DFT results

When InPtRh$_{2}$B (P4/mmm) is calculated with r2SCAN (remark: doubtful: the average over energy may be far from the value at the Fermi level itself, and can even change the other way), the density of electronic states g(E) within roughly 0.2 eV on either side of the Fermi level is 0.155 states/eV per atom. When Ta2ZnAl (I4/mmm) (on the lattice of Ta2AuAl) is calculated with LDA, the density of electronic states g(E) within roughly 0.2 eV on either side of the Fermi level is 0.445 states/eV per atom. We ran PBEsol on rhombohedral TiBaO$_{3}$ and found that its calculated min. direct gap is 2.521 eV. Experimentally, TiBaO3 (tetragonal, P4mm) has a smallest direct gap of 3.05 eV (single crystal, 298 K, from k^2 extrapolation, optical absorption edge). When CsHO (Cmc2$_{1}$) is calculated with DD-r2SCANH, the calculated min. direct gap is 7.494 eV. We ran r2SCAN on WMoO$_{6}$ (P4/n) (remark: without LO-TO splitting) and found that its highest Γ-point phonon frequency is 1053 cm⁻¹. We ran r2SCAN on Zr$_{4}$CN$_{3}$ (R$\bar{3}$m) (under 9 GPa) and found that its density of electronic states g(E) within roughly 0.2 eV on either side of the Fermi level is 0.285 states/eV per atom. We ran SCAN+rVV10 on SrCdO2 (Pnma, orthorhombic) and found that its formation energy per atom is -2.20 eV per atom. When B20 CoSi (P2$_{1}$3) (uniaxially strained by +2.4% along [110]) is calculated with HSE12s, the calculated band gap E$_{g}$ is 0.00 eV. We ran PET-OMat-S (machine-learned potential) on Ag$_{3}$Lu$_{2}$Ba (P4/mmm) and found that its formation energy per atom is -0.28 eV per atom. We ran r2SCAN+SOC on PtZrHfTe$_{6}$ (Cm) (remark: doubtful: it includes the strain energy of another functional's geometry) and found that its formation energy per atom is -0.76 eV per atom. When ScAlO3 (R3c) is calculated with PBEsol, the stiffness matrix element C33 is 252.0 GPa, the stiffness matrix element C44 is 104.2 GPa, the max. Γ phonon freq. (computed cell) is 699.9 cm⁻¹, the Voigt-Reuss-Hill Poisson ratio ν$_{VRH}$ is 0.269, the longitudinal wave velocity of the polycrystalline aggregate is 8.958 km s⁻¹ and the transverse sound velocity v$_{t}$ of the polycrystalline aggregate is 5.032 km s⁻¹. As measured, ScAlO3 (perovskite, Pnma) has a longitudinal speed of sound of 10.08 km/s (isotropic aggregate) and a transverse speed of sound of 5.72 km/s (isotropic aggregate). We ran r2SCAN on Al$_{2}$Ga$_{2}$InAs$_{5}$ (R3m) (remark: without LO-TO splitting) and found that its highest Γ-point phonon frequency is 378 cm⁻¹. When Pb$_{4}$GeSn$_{3}$ (Cmm2) (uniaxially strained by +1.2% along [001]) is calculated with r2SCAN, the V/N is 37.0 Å^3/atom. When Mo$_{3}$NbHf$_{2}$ (R$\bar{3}$m) is calculated with r2SCAN, the formation energy per atom is -0.14 eV per atom. When Sr2CdO3 (Imm2) is calculated with PBEsol, the a is 3.556 angstrom, the unit-cell parameter b is 14.73 angstrom, the lattice parameter c is 3.556 angstrom, the ρ is 5.987 g/cm3, the average nearest-neighbor distance is 2.362 angstrom and the smallest first-neighbour distance of cadmium is 2.359 angstrom. We ran LAK on HfMo2SiC4 (P3m1) and found that its density of electronic states g(E) within roughly 0.2 eV on either side of the Fermi level is 0.329 states/eV per atom.